We ran r2SCAN with a full core hole on an O atom (neighbours Ga at 1.92 Å (which has 4 O), Ga at 2.02 Å (4 O), Zn at 2.04 Å (4 O), Zn at 2.14 Å (4 O)) in amorphous In-Ga-Zn oxide (In:Ga:Zn = 1:3:2) (defect-free, quenched sample 8, 1 eV broadening, energy scale calibrated to ZnO's measured peak) (remark: such values missed their lab check; a learned potential made the glass) and found that its onset of the O K-edge absorption (where the cross-section reaches 0.25 Mb) is 532.91 eV, its centroid of the O K-edge absorption (over 528 to 548 eV) is 538.29 eV, its peak energy of the O K-edge absorption (1st of 2 peaks) is 534.6 eV and its peak energy of the O K-edge absorption (2nd of 2 peaks) is 544.6 eV.
We ran r2SCAN on (Ca, Ti)-codoped w-AlN with Ca on 8.33% and Ti on 8.33% of cation sites ((0001) film, equibiaxial strain -2%, one SQS realization (Al40Ca4Ti4N48), lowest unconstrained path found for polarization switching in 48 f.u.) (remark: not checked against measurements) and found that its switching barrier is 84.7 meV per formula unit.
We ran r2SCAN on an O atom (bonded to 3 In and 1 Zn at 2.02 to 2.22 Å) in a-In-Zn-O (cation ratio In:Zn = 2:1) (quenched, defect-free, sample ID 5) (remark: such values missed their lab check; a learned potential made the glass; the sign means little, as η is near 1) and found that its quadrupole coupling C_Q of ¹⁷O is 1.74 MHz and its field-gradient asymmetry η is 0.93.
When initially clean Ir(100) after adsorption of 6.8 F atoms per nm² (periodic surface cell, 1.18 nm² in area) is calculated with rev-vdW-DF2//r2SCAN+rVV10 (remark: r2SCAN+rVV10 missed its lab check on level shifts), the work function is 6.28 eV and the change in work function from the unmodified surface is 0.48 eV.